Computed values

According to r²SCAN, perovskite-type BPrRh3(111) surface (top layer B, then PrRh3 and, on the other side, top layer PrRh3, then B) has an average surface formation energy of 1.99 J m-2 and a mean surface stress (fxx + fyy)/2 (tension positive) of 1.9 N/m.
At the r²SCAN level, AsBePSn(110) surface [I2_12_12_1, no. 24] (top layer P, then BeSn, from the bulk band edges) shows a VBM depth below vacuum of 5.17 eV.
According to r²SCAN, the (111) surface of Cr3Pt [Pm-3n] (ending in Pt over 3 Cr) has a vacuum work function of 4.19 eV.
At the HSE level, the (20-1) surface of Ca2O(SO4) [C2/m] (ending in 2 O over S, from the bulk band edges) shows a conduction band minimum below the vacuum level of 0.54 eV.
According to r2SCAN with HSE06 band edges, the point defect C_{N} in GaInN2 [Pmc2_1, no. 26] (Wyckoff position 2a at (0, 0.18, 0.6), chemical potentials set by the host's decomposition phases) (remark: further charges may be stable) has a formation energy ΔEf with the Fermi level at the center of the bandgap of 3.25 eV.
According to r2SCAN+U, the point defect v_{Gd}^× in perovskite GdO3V (Gd-rich) has a change in net magnetisation of -4 μ_B.
According to r²SCAN, C3OTi4(01-12) surface [R-3m, no. 166] (top layer half a plane of Ti, then half a plane of C, half a plane of Ti and CO) has a Ti surface-atom displacement along the outward normal, referenced to the slab center of -0.45 Å.
At the HSE level, BiCaLaO6Sr(010) surface [Pc, no. 7] (top layer O, then O and LaO, from the bulk band edges) shows a VBM depth below vacuum of 7.06 eV.